Computed values

Within PBEsol, FeCoB (Ima2) is found to have a volume of 9 Å³ per atom.

Within PBE+D3(BJ), Sb$_6$Te$_5$Se (P3m1) is found to have a volume of 30 Å³ per atom.